| Compound | Symmetry | System | Functional | Remark | Result |
|---|---|---|---|---|---|
| Cl-adsorbed cubic TaN(100) (θ = 20.8 Cl/nm², initially adsorbate-free surface) | - | removal of one surface atom as TaCl(g), 0.77 nm² cell | RPBE//r2SCAN+rVV10 | not checked against measurements; a rebuilt layer, which a real surface needn't reach; an upper bound; r2SCAN+rVV10's magnetism here may be an artefact; the slab may be too thin; the starting surface has a lower form | removal energy at the easiest site found, with any ligands taken from the surface 5.18 eV |
| the reaction SiCl2F* → SiClF* + Cl* on Si-terminated NbSi2(10-12) | - | - | harmonic transition-state theory on optB88-vdW//rev-vdW-DF2 | the same calculation in rev-vdW-DF2 missed its lab check on barriers | lg(k<sub>fwd</sub>/s⁻¹) at 200 °C 10.8; lg(k<sub>fwd</sub>/s⁻¹) at 300 °C 11.1; lg(k<sub>fwd</sub>/s⁻¹) at 400 °C 11.3; base-10 logarithm of the per-site reverse rate constant in s⁻¹ at 300 °C and unit coverages 8.3 |
| the reaction CH2OH* → HCHO* + H* on W(110) | - | - | RPBE//rev-vdW-DF2 | - | forward activation barrier from the adsorbed reactant 0.54 eV |
| CH<sub>3</sub>CH(CH<sub>3</sub>)CH<sub>3</sub> adsorbate on Ru(10-15) | - | - | detailed balance with unit sticking on r2SCAN+rVV10//rev-vdW-DF2 | the same calculation in rev-vdW-DF2 missed its lab check on binding energies | base-10 logarithm of the desorption rate constant in s⁻¹ at 200 °C 5.5; base-10 logarithm of the desorption rate constant in s⁻¹ at 300 °C 7.3; base-10 logarithm of the desorption rate constant in s⁻¹ at 400 °C 8.6 |
| substitutional N at the O site in low-density amorphous InGaZnO<sub>4</sub> (ρ = 5.53 g/cm³) | - | at an O site originally bonded to Zn at 1.84 Å, Zn at 1.87 Å, In at 2.11 Å | HSE06 | a learned potential made the glass; not checked against measurements, and a related check on crystals missed; one site in one model; may include the glass's own relaxation | (+/-) defect level above the top of the valence band 1.92 eV |
| aqueous reaction in which water, with the aid of HF, breaks the Si-F bond on post-halogen-etch silicon (modeled as the cluster SiH(SiH<sub>3</sub>)<sub>2</sub>-F) | - | 3 further explicit waters, etchant at 1 mol/L, direct path with no adduct | ωB97M-V/SMD//B3LYP-D4 | this method missed its lab check; the change with temperature is unreliable | Gibbs energy of activation at 80 °C taken as the largest increase from the reactants or any preceding minimum 78.6 kJ/mol; log₁₀(k<sub>TST</sub>/s⁻¹) per bond (80 °C, [etchant] = 1 M) 1.2 |
| neutral K atom interacting with a neutral Os atom in vacuum | - | lowest electronic state found, relative to the separate atoms | scalar-relativistic MP2 | not checked against measurements | interatomic potential energy U(r) at r = 0.5 Å 1932.7 eV; interatomic potential energy U(r) at r = 0.6 Å 1071.1 eV; interatomic potential energy U(r) at r = 0.7 Å 627.0 eV; interatomic potential energy U(r) at r = 0.8 Å 372.1 eV; interatomic potential energy U(r) at r = 0.9 Å 224.9 eV |
| silicon carbodiimide nitride | #41 | hydrogen replacing nitrogen (H<sub>N</sub>), on the 8b site with 1 C neighbours at a mean 1.21 Å | DD-RSH-CAM | - | nearest-neighbour H–C distance, charge state +2 1.08 Å; off-centre displacement of the H atom at charge +2 1.39 Å; nearest-neighbour H–Si distance, charge state 0 1.45 Å; off-centre displacement of the H atom at charge 0 0.35 Å; nearest-neighbour H–C distance, charge state -2 1.09 Å; off-centre displacement of the H atom at charge -2 1.57 Å |
| neutral Fe atom interacting with a neutral Bi atom in vacuum | - | lowest electronic state found, head-on collision, by centre-of-mass energy | scalar-relativistic MP2 | not checked against measurements; lacks spin-orbit coupling, which matters here; less sure, as one determinant describes the pair poorly | r<sub>min</sub>(E = 30 eV) 1.423 Å |
| gaseous [NiI2]2 | - | - | PBE0-D3(BJ) | a ground state's spin is unsure | shortest Ni-I bond in the coordination sphere of the central atom 2.417 Å; max. Ni-I bond length (central atom to ligand) 2.743 Å; IAO charge on the central Ni 0.92 e; Q<sub>Bader</sub> of the central Ni 0.77 e; distance between the two central atoms 2.710 Å |
| t-phase HfO<sub>2</sub> (P42/nmc) with 12.5% Fe (cation-site basis) and 3.12% compensating O vacancies (O-site basis) | - | stress-free, one quasi-random Hf28Fe4O62 cell | r2SCAN+rVV10 | not checked against measurements; the tetragonal cell is distorted, and is tetragonal only on average | average high-frequency dielectric constant ε<sub>∞</sub> 4.92 |
| reaction Mo(N(CH3)2)2* + O* → Mo(CH3NCH2)(N(CH3)2)* + OH* on Mo(110) | - | - | harmonic transition-state theory on optB88-vdW//rev-vdW-DF2 | the same calculation in rev-vdW-DF2 missed its lab check on barriers | log10 of the forward reaction rate per site in s⁻¹ at unit coverages and 200 °C -3.4; log10 of the forward reaction rate per site in s⁻¹ at unit coverages and 300 °C -0.6; log10 of the forward reaction rate per site in s⁻¹ at unit coverages and 400 °C 1.3; base-10 logarithm of the per-site reverse rate constant in s⁻¹ at 300 °C and unit coverages 3.4 |
| amorphous In-Ga-Zn-O (In:Ga:Zn = 2:1:1) | - | Ga atom (bonded to 4 O at 1.81 to 1.88 Å), defect-free, quenched sample 1 | r2SCAN with semicore states | such values missed their lab check; a learned potential made the glass | gallium-71 quadrupolar coupling C_Q 12.3 MHz |
| the reaction Al(CH3)Cl* → Al(CH3)* + Cl* on Al-terminated RuAl(100) | - | - | harmonic transition-state theory on optB88-vdW//rev-vdW-DF2 | the same calculation in rev-vdW-DF2 missed its lab check on barriers | lg(k<sub>fwd</sub>/s⁻¹) at 200 °C 7.4; lg(k<sub>fwd</sub>/s⁻¹) at 300 °C 8.4; lg(k<sub>fwd</sub>/s⁻¹) at 400 °C 9.1; base-10 logarithm of the per-site reverse rate constant in s⁻¹ at 300 °C and unit coverages 12.3 |
| moly disilicide | - | step edge parallel to [1-10] between (110) terraces, C11b structure, unreconstructed, one layer high, from the vicinal (1 1 -1) surface with terraces 7.8 Å wide, second lowest-energy edge termination in PBEsol at midway chemical potentials, whose least coordinated atom is Si with 5 neighbours, stoichiometric, for the Mo atom with 7 neighbours within 3.13 Å | PBEsol | - | displacement u<sub>⊥</sub> from the bulk lattice site (normal to the vicinal plane, positive outwards) -0.09 Å; mean bond-length relaxation (d − d<sub>bulk</sub>)/d<sub>bulk</sub> -2.4 %; centre of gravity of the occupied d states referenced to the Fermi energy -2.30 eV |
| WOCl<sub>4</sub>⁻ formation from gaseous WOCl<sub>4</sub>(AsH<sub>3</sub>) by electron-induced dipolar dissociation with loss of AsH<sub>3</sub>⁺ | - | - | PBE0-D3(BJ)//ωB97X-D3(BJ) | not checked against measurements | thermodynamic threshold (T = 0 K) 6.50 eV |